Computed values

* bare MgO(100), C atom (in C4F5; bonded to 2 C and F; C-C 1.37 to 1.40 Å, C-F 1.42 Å) of reacted hexafluorobutadiene (split into C4F5 (on Mg and O) and F (on Mg)), coverage 0.71 per nm²: r²SCAN ΔSCF on r²SCAN+rVV10 geometries (remark: not checked against measurements; other products may be lower) C 1s XPS binding-energy shift vs. the C with 2 C and F neighbors in gas-phase C$_4$F$_6$ -3.24 eV, initial-state part of the C 1s shift (relative to C bonded to 2 C and F in gaseous C4F6) -2.06 eV, final-state (screening) part of the C 1s shift (relative to C bonded to 2 C and F in gaseous C4F6) -1.18 eV
* bare Rh(111) surface, C atom (in C5H4; bonded to H and 2 C, and to Rh of the surface; one of 4 alike) of the adsorbed product of the step C5H5* → C5H4* + H* (earlier: Cp is adsorbed alone), at a coverage of 1.01/nm²: r²SCAN ΔSCF on r²SCAN+rVV10 geometries (remark: not checked against measurements; the product may have lower forms) core-level C 1s binding-energy shift (relative to C bonded to H and 2 C in gaseous CpH, C-C 1.35 to 1.46 Å, after adding the adsorbate-free surface's work function) -1.45 eV, initial-state part of the C 1s shift (relative to C bonded to H and 2 C in gaseous CpH, C-C 1.35 to 1.46 Å, after adding the adsorbate-free surface's work function) 1.75 eV, final-state (screening) part of the C 1s shift (relative to C bonded to H and 2 C in gaseous CpH, C-C 1.35 to 1.46 Å, after adding the adsorbate-free surface's work function) -3.20 eV
* hydroxylated monoclinic ZrO2(001), with 7.5 bridging OH per nm², C atom (in C7H11HfN; bonded to 3 H and N; one of 2 alike) of the adsorbed product of the step O-H* + O-Hf(C5H5)(NMe2)2* → (O)2Hf(C5H5)(NMe2)* + HNMe2 (earlier: HfCp(NMe2)3 binds at O-H and loses NMe2 as HNMe2), coverage 0.93 per nm²: r²SCAN ΔSCF on r²SCAN+rVV10 geometries (remark: not checked against measurements; the product may have lower forms) XPS C 1s chemical shift referenced to C bonded to 3 H and one N in gaseous tris(dimethylamido)cyclopentadienylhafnium -0.44 eV, initial-state contribution to the C 1s core-level shift relative to C bonded to 3 H and N in gas-phase HfCp(NMe2)3 0.59 eV, C 1s binding energy shift due to final-state effects (reference: C attached to 3 H and one N in an isolated CpHf(NMe2)3 molecule) -1.03 eV
* Ru(0001) surface with a 1/4 ML p(2×2) oxygen adlayer in hcp hollow sites, C atom (bonded to 3 H and C; one of 3 alike) of intact adsorbed tBuCOOH, at a coverage of 0.99/nm²: r²SCAN ΔSCF on r²SCAN+rVV10 geometries (remark: not checked against measurements; the hole is probably overscreened in this small cell; a charge-transfer final state, so the main line may lie higher) core-level C 1s binding-energy shift (relative to C bonded to 3 H and C in gaseous tBuCOOH, a mean over 3 such atoms, after adding the adsorbate-free surface's work function) 0.09 eV, final-state (screening) part of the C 1s shift (relative to C bonded to 3 H and C in gaseous tBuCOOH, a mean over 3 such atoms, after adding the adsorbate-free surface's work function) -0.80 eV
* pristine (110) facet of rutile-type SnO$_2$, C atom (in C5HF6O2; bonded to 3 F and C; one of 2 alike) of reacted hexafluoroacetylacetone (enol) (split into C5HF6O2 (on Sn) and H (on O)), at a coverage of 0.78/nm²: PBEsol ΔSCF on r²SCAN+rVV10 geometries (remark: not checked against measurements; other products may be lower) carbon 1s core-level shift relative to C bonded to 3 F and C in hexafluoroacetylacetone vapour, averaged over 2 such atoms -1.08 eV
* amorphous SiO$_2$ with a surface OH density of 4.1 nm⁻², C atom (in C3H9O3Si; bonded to 3 H and O; one of 3 alike) of the adsorbed product of the step O-H* + SiPh(OMe)3 → O-Si(OMe)3* + C6H6, at a coverage of 0.69/nm²: PBEsol ΔSCF on r²SCAN+rVV10 geometries (remark: not checked against measurements; one small patch, and a learned potential made the glass; the surface is metastable, as it has a lower form; the product may have lower forms) core-level C 1s binding-energy shift relative to C bonded to 3 H and O in gaseous SiPh(OMe)3 0.05 eV
* pristine GaN(10-10), C atom (in C5HF6O2; bonded to O and 2 C) of reacted hexafluoroacetylacetone (enol) (split into C5HF6O2 (on Ga and N) and H (on N)), at a coverage of 1.01/nm²: PBEsol ΔSCF on r²SCAN+rVV10 geometries (remark: not checked against measurements; other products may be lower) relative C 1s binding energy (zero at C bonded to O and 2 C in Hhfac vapour, 1.31, 1.36 and 1.52 Å from the neighbouring heavy atoms) -2.49 eV
* pristine TiN(100), C atom (in C6H14N; bonded to 3 H and C; one of 4 alike) of the adsorbed product of the step SiH3* → SiH2* + H* (earlier: SiH3(NiPr2) dissociates at its bond to NiPr2), at a coverage of 0.86/nm²: PBEsol ΔSCF on r²SCAN+rVV10 geometries (remark: not checked against measurements; the product may have lower forms; the hole is probably overscreened in this small cell) C 1s CLS (reference: C bonded to 3 H and C in SiH$_3$(NiPr$_2$) gas, adsorbate-free surface WF added) -2.05 eV
* pristine p(2×2)-reconstructed Ge(100) with buckled dimers, C atom (in CH3; bonded to 3 H, and to Ge of the surface) of reacted Pt(MeCp)Me3 (split into C8H13Pt (on Ge) and CH3 (on Ge)), at a coverage of 0.78/nm²: r²SCAN ΔSCF on r²SCAN+rVV10 geometries (remark: not checked against measurements; other products may be lower) core-level C 1s binding-energy shift (relative to C bonded to 3 H and Pt in gaseous Pt(MeCp)Me3) -0.86 eV, initial-state part of the C 1s shift (relative to C bonded to 3 H and Pt in gaseous Pt(MeCp)Me3) 0.70 eV, final-state (screening) part of the C 1s shift (relative to C bonded to 3 H and Pt in gaseous Pt(MeCp)Me3) -1.56 eV
* bare Pt(111) surface, C atom (bonded to 3 H and N; one of 2 alike) of intact adsorbed SiMe3(NMe2), at a coverage of 0.94/nm²: PBEsol ΔSCF on r²SCAN+rVV10 geometries (remark: not checked against measurements) core-level C 1s binding-energy shift (relative to C bonded to 3 H and N in gaseous SiMe3(NMe2), after adding the adsorbate-free surface's work function) -0.42 eV
* hydroxylated monoclinic HfO2(-111), with 2.3 terminal OH, 2.3 bridging OH and 2.3 H2O per nm², C atom (in C5H7O2; bonded to 3 H and C; C-C 1.49 Å) of reacted acetylacetone (enol) (split into C5H7O2 (on Hf) and H (on O)), coverage 0.76 per nm²: PBEsol ΔSCF on r²SCAN+rVV10 geometries (remark: not checked against measurements; other products may be lower) C 1s binding energy shift relative to C bonded to 3 H and C in gas-phase Hacac (1.50 Å from its heavy neighbor) -1.37 eV
* SiO$_2$-covered 4H-SiC(11-20), C atom (bonded to 1 H at 1.10 Å and 3 Si at 1.85 to 1.86 Å; bonded to the added H; 0.7 Å into the 4H-SiC from the interface) at a Si vacancy with added 2 H (charge -1; spin moment 1 μB; 2.1 Å into the 4H-SiC from the interface) in a stack: HSE06 ΔSCF (remark: atoms' shifts narrowly missed their lab check; one small model of the interface; the mean of any spin-split line) change in the same atom's C 1s binding energy on introducing the defect -0.62 eV
* clean β-Si$_3$N$_4$(0001) surface, C atom (in C5HF6O2; bonded to H and 2 C, and to Si of the surface) of reacted hexafluoroacetylacetone (enol) (split into C5HF6O2 (on N and Si) and H (on N)), at a coverage of 0.67/nm²: PBEsol ΔSCF on r²SCAN+rVV10 geometries (remark: not checked against measurements; the surface is metastable, as it has a lower form; other products may be lower) C 1s XPS chemical shift with respect to gaseous hfacH (C bonded to H and 2 C) -1.49 eV
* bare Si(100), with buckled dimers (p(2×2)), C atom (bonded to 3 H and C; one of 2 alike) of intact adsorbed acetylacetone (enol), coverage 0.85 per nm²: HSE06 ΔSCF on r²SCAN+rVV10 geometries (remark: not checked against measurements; at best metastable, as a reacted form is lower) C 1s BE shift relative to the free Hacac molecule (C bonded to 3 H and C), 2-atom average -1.39 eV
* O(2×1)/Mo(110) with threefold-hollow adsorption at θ_O = 0.5, C atom (bonded to 2 H and 2 C; one of 2 alike) of intact adsorbed tricarbonyl(1,3-cyclohexadiene)ruthenium, at a coverage of 0.89/nm²: PBEsol ΔSCF on r²SCAN+rVV10 geometries (remark: not checked against measurements; a bond of the surface opens; the hole is probably overscreened in this small cell; a charge-transfer final state, so the main line may lie higher) core-level C 1s binding-energy shift (relative to C bonded to 2 H and 2 C in gaseous Ru(chd)(CO)3, after adding the adsorbate-free surface's work function) -0.32 eV
* zinc-blende GaAs, Sn$_{Ga}$–C$_{As}$ center, charge 0, atom: C with 3 Ga at 2.06 Å and 1 Sn at 2.21 Å, part of the defect: HSE06 ΔSCF on r²SCAN geometries (remark: such values missed their lab check; one k-point can split like atoms by about 0.3 eV) C 1s core-level binding energy shift relative to substitutional C on the As site in charge state -1 0.53 eV
* hydroxylated cubic bixbyite In$_2$O$_3$(111) (3.4 bridging OH/nm²), C atom (in C12H33HfN4; bonded to 2 H, N and C; C-N 1.46 Å, C-C 1.52 Å; one of 2 alike) of reacted Hf(NEtMe)4 (turned into C12H33HfN4 (with H from the slab, on O)), at a coverage of 0.56/nm²: PBEsol ΔSCF on r²SCAN+rVV10 geometries (remark: not checked against measurements; other products may be lower) C 1s binding energy shift relative to C bonded to 2 H, N and C in gas-phase Hf(NEtMe)4 -0.88 eV
* 4H-SiC, Sc$_{Si}$–S$_{C}$ center, 4H polytype, charge +1, on the C site with 4 Si at 1.89 Å and the Si site with 4 C at 1.88 to 1.89 Å, atom: C with 3 Si at 1.82 to 1.85 Å and 1 Sc at 2.07 Å, 2.1 Å from the defect: PBEsol ΔSCF on r²SCAN geometries (remark: such values missed their lab check) C 1s core-level shift relative to the same site in the perfect crystal -0.65 eV, C 1s XPS chemical shift vs. the mean of all carbon sites in the defect-free crystal -0.68 eV
* Ir(111), with a quarter layer of O in fcc hollows (2×2), C atom (in C9H15Pt; bonded to H, 2 C and Pt; one of 3 alike) of the adsorbed product of the step Pt(MeCp)Me3 → C9H15Pt* + H* (Pt(MeCp)Me3 dissociates at a C-H bond of the ring's methyl), coverage 0.98 per nm²: RPBE ΔSCF on r²SCAN+rVV10 geometries (remark: not checked against measurements; the product may have lower forms) core-level C 1s binding-energy shift (relative to C bonded to H, 2 C and Pt in gaseous Pt(MeCp)Me3, C-C 1.43 Å, C-Pt 2.33 Å, after adding the adsorbate-free surface's work function) 0.10 eV
* pristine AlN(10-10), C atom (in C9H24HfN3; bonded to 2 H, N and C; one of 3 alike) of reacted Hf(NEtMe)4 (split into C9H24HfN3 (on Al and N) and C3H8N (on Al)), at a coverage of 0.59/nm²: r²SCAN ΔSCF on r²SCAN+rVV10 geometries (remark: not checked against measurements; other products may be lower) C 1s binding energy shift relative to C bonded to 2 H, N and C in gas-phase Hf(NEtMe)4 0.00 eV, initial-state component of the C 1s CLS relative to C bonded to 2 H, N and C in gaseous TEMAH 1.24 eV, final-state part of the C 1s CLS vs. C bonded to 2 H, N and C in gas-phase TEMAH -1.24 eV
* hydroxylated α-Al$_2$O$_3$ (0001) facet with bridge-bonded OH at a surface concentration of 15.3/nm², C atom (in C4H10AlO3; bonded to 2 H, C and Al; one of 2 alike) of the adsorbed product of the step O-AlEt2* + O3 → O-AlEt(CH2CH2-OOOH)* (earlier: AlEt3 monomer binds at O-H and loses Et as C2H6), at a coverage of 0.73/nm²: PBEsol ΔSCF on r²SCAN+rVV10 geometries (remark: not checked against measurements; the product may have lower forms) carbon 1s core-electron binding energy shift (ΔCEBE) from C bonded to 2 H, C and Al in an isolated Al(C₂H₅)₃ molecule -2.00 eV
* bare Cu(110) surface, C atom (in CH3; bonded to 3 H, and to 2 Cu of the surface) of the adsorbed product of the step AlMe3 → AlMe2* + Me*, at a coverage of 0.93/nm²: PBEsol ΔSCF on r²SCAN+rVV10 geometries (remark: not checked against measurements; the product may have lower forms) vacuum-referenced C 1s BE shift (adsorbate-free substrate's work function added) from the vapor-phase AlMe3 value for C with bonds to 3 H and Al -1.40 eV
* bare θ-TaN(0001), ending in Ta, C atom (in C2H6Si; bonded to 3 H and Si, and to Ta of the surface) of reacted SiMe3Cl (split into C2H6Si (on Ta), CH3 (on Ta) and Cl (on Ta)), at a coverage of 1.12/nm²: PBEsol ΔSCF on r²SCAN+rVV10 geometries (remark: not checked against measurements; the surface is metastable, as it has a lower form; other products may be lower) C 1s core-level shift relative to C bonded to 3 H and Si in gas-phase SiMe3Cl (adsorbate-free surface's work function added) -1.13 eV
* clean Si$_{0.5}$Ge$_{0.5}$(100)-p(2×2) with buckled dimers, C atom (bonded to 2 H and C, and to Ge of the surface) of intact adsorbed C2H4, at a coverage of 0.82/nm²: r²SCAN ΔSCF on r²SCAN+rVV10 geometries (remark: not checked against measurements; one random arrangement of the alloy) C 1s core-level shift with respect to C bound to 2 H and another C in gaseous C$_2$H$_4$ -2.05 eV, initial-state C 1s binding energy shift with respect to C bound to 2 H and another C in gaseous C$_2$H$_4$ 0.88 eV, core-hole screening contribution to the C 1s binding energy shift with respect to C bound to 2 H and another C in gaseous C$_2$H$_4$ -2.93 eV